[r2SCAN] ordered Sn0.5Si3.5N5 [P2_1/m, monoclinic]: E_form = -1.10 eV per atom
[PBEsol] ordered MoGa0.75Al4.25 [C2, monoclinic]: E_form = -0.23 eV per atom
[r²SCAN+rVV10] In4Cu2Se7 [C2, monoclinic]: E_form = -0.59 eV per atom
[HSE06] Sn4Ag3Cu3Si6P12 [R3m, rhombohedral]: E_form = -0.16 eV per atom
[HSE06] GeSi8 [P2_1/m, monoclinic]: E_form = 0.04 eV per atom
[r²SCAN+rVV10] ZnCdMgP2 [P3m1, trigonal]: E_form = -0.39 eV per atom
[r2SCAN] In3Cu3Se2S4 [P-4m2, tetragonal]: E_form = -0.61 eV per atom
[r2SCAN] Cs2Al2OSe3 [P-1]: E_form = -1.71 eV per atom
[r²SCAN+rVV10] ScNb3Se6 [P6322]: E_form = -1.31 eV per atom
[r2SCAN] PdLi4GeTe [R3m, rhombohedral]: E_form = -0.68 eV per atom
[r2SCAN] InF3 [Pnma]: E_form = -2.78 eV per atom; vs experiment: InF3 (R-3c): formation enthalpy = -1189.9 kJ/mol (298 K)
[r²SCAN+rVV10] Bi3As [R-3m]: E_form = 0.02 eV per atom
[r²SCAN+rVV10] ordered In0.5Al0.5P [P-4m2, tetragonal]: E_form = -0.52 eV per atom
[r2SCAN] AgGaTe2 [I-42d]: E_form = -0.34 eV per atom; vs experiment: formation enthalpy = -119.6 kJ/mol (298 K, EMF)
[r2SCAN] MgCu2K3F9 [Cmcm, orthorhombic]: E_form = -2.77 eV per atom
[r2SCAN] SnFeSb [P4/mbm, tetragonal]: E_form = 0.18 eV per atom
[r²SCAN+rVV10] MgAl3(NO2)F12 [R-3m]: E_form = -3.17 eV per atom
[HSEsol] Sn3O4 [P2_1/c, monoclinic]: E_form = -1.50 eV per atom
[r2SCAN] Nb4Zr [C2/m, monoclinic]: E_form = 0.07 eV per atom
[r2SCAN] delafossite AgScO2 [R-3m]: E_form = -2.51 eV per atom
[HSE06] Gd2PbS4 [I-42d, tetragonal]: E_form = -1.74 eV per atom
[r2SCAN] AlSi2C4P [I-42m, tetragonal]: E_form = -0.22 eV per atom
[r2SCAN] Pt16Pd4As5Se11 [P1, triclinic]: E_form = -0.37 eV per atom
[r²SCANh] W6VO12 [R3, rhombohedral]: E_form = -2.06 eV per atom
[HSE06] BaZnBe2B2O6F2 [P-3, trigonal]: E_form = -2.83 eV per atom
[r2SCAN] Li3Pd4Be16Al [R3m]: E_form = -0.30 eV per atom
[r2SCAN] Be4AuCu3 [R3, rhombohedral]: E_form = -0.06 eV per atom
[r²SCAN+rVV10] HoTlSe2 [R-3m, rhombohedral]: E_form = -1.60 eV per atom
[r²SCANh] PtSiS [P2_13, cubic]: E_form = -0.84 eV per atom
[r2SCAN] Rb3TlO3 [C2/m]: E_form = -1.20 eV per atom
[r²SCAN+rVV10] BeCd2HgTe4 [Pmm2, orthorhombic]: E_form = -0.38 eV per atom
[r2SCAN] TiO2 [P2/m, monoclinic]: E_form = -3.26 eV per atom; vs experiment: TiO2 (phase not stated): formation enthalpy = -944.7 kJ/mol, or -3.264 eV/atom (298 K)